Computed values

According to transition-state theory on HSE06-D3(BJ)//r2SCAN+rVV10, the reaction O-H* + CoCp2 → O-Co(C5H5)* + CpH (CoCp2 = bis(cyclopentadienyl)cobalt) on amorphous SiO2 with 4.1×10¹⁴ OH/cm² (supercell area 1.45 nm², p_gas = 10 Pa) (remark: r2SCAN+rVV10 missed its lab check on sticking probabilities; a spin crossing wasn't calculated; one patch of a glass that a learned potential made; other bonds change too; the slab has a lower form) has an activation energy for reaction out of the adsorbed state from the Arrhenius equation at 250 °C of 1.00 eV, a base-10 logarithm of the unimolecular rate constant from the adsorbed state in s⁻¹ at 250 °C of 2.4, a log10(k_rev/s⁻¹) at 250 °C of 7.1 and a lg of the reactive collision probability at the surface at 250 °C of -6.4.
At the transition-state theory on optB88-vdW//r2SCAN+rVV10 level, the reaction [C2H5O]* + HfI4 → I* + [C2H5O]HfI3 at a full inhibitor layer of ethanol (bound by EtOH + OH* → C2H5O* + H2O; 5.9 per nm²) on amorphous HfO2 with 6.7×10¹⁴ OH/cm² (supercell area 1.19 nm², p_gas = 10 Pa) (remark: not checked against measurements; from a constrained structure, not a true saddle; one patch of a glass that a learned potential made; the products lie above the transition state; with estimated vibrations) shows an activation energy for reaction out of the adsorbed state from the Arrhenius equation at 250 °C of 0.62 eV, a base-10 logarithm of the unimolecular rate constant from the adsorbed state in s⁻¹ at 250 °C of 6.0 and a lg of the reactive collision probability at the surface at 250 °C of -4.1.
At the transition-state theory on ωB97M-V//r2SCAN+rVV10 level, the reaction N-H* + HfCl4 → N-HfCl3* + HCl at a full inhibitor layer of methanesulfonic acid (bound by MeSO3H + NH2* → CH3SO3* + NH3; 3.4 per nm²), less one molecule per cell, on amorphous Si3N4 with 4.3 NH2 and 4.3 NH per nm² (1.16 nm² cell, gas at 10 Pa) (remark: not checked against measurements; an unconfirmed saddle; its edge-sharing tetrahedra may be unusually reactive; one patch of a glass that a learned potential made; the slab has a lower form; with estimated vibrations) shows an activation energy for reaction out of the adsorbed state from the Arrhenius equation at 250 °C of 1.19 eV, a base-10 logarithm of the unimolecular rate constant from the adsorbed state in s⁻¹ at 250 °C of 1.6, a log10(k_rev/s⁻¹) at 250 °C of 6.9 and a lg of the reactive collision probability at the surface at 250 °C of -3.4.
At the transition-state theory on r2SCAN+rVV10 level, the reaction HfCp(OMe)3 → C8H13HfO3* + H* (by C-H scission; HfCp(OMe)3 = (cyclopentadienyl)trimethoxohafnium) at a full inhibitor layer of butanethiol (bound by BuSH → C4H9* + S* + ½ H2; 2.7 per nm²) on pristine W(110) (supercell area 1.48 nm², p_gas = 10 Pa) (remark: not checked against measurements; with estimated vibrations) shows an activation energy for reaction out of the adsorbed state from the Arrhenius equation at 250 °C of 1.00 eV, a log10 of the frequency factor for reaction of the adsorbed molecule in s⁻¹ at 250 °C of 7.1, a base-10 logarithm of the unimolecular rate constant from the adsorbed state in s⁻¹ at 250 °C of -2.6, a log10(k_rev/s⁻¹) at 250 °C of 1.4 and a lg of the reactive collision probability at the surface at 250 °C of -13.4.
According to transition-state theory on optB88-vdW//r2SCAN+rVV10, the reaction Ru(tmm)(CO)3 → C7H5O3Ru* + H* (by C-H scission; Ru(tmm)(CO)3 = tricarbonyl(trimethylenemethane)ruthenium) at a full inhibitor layer of acetic acid (bound by AcOH → C2H3O2* + ½ H2; 7.6 per nm²), less one molecule per cell, on bare Ru(0001) (1.57 nm² cell, gas at 10 Pa) (remark: not checked against measurements; with estimated vibrations) has an activation energy for reaction out of the adsorbed state from the Arrhenius equation at 250 °C of 2.18 eV, a base-10 logarithm of the unimolecular rate constant from the adsorbed state in s⁻¹ at 250 °C of -8.5, a log10(k_rev/s⁻¹) at 250 °C of 9.0 and a lg of the reactive collision probability at the surface at 250 °C of -21.5.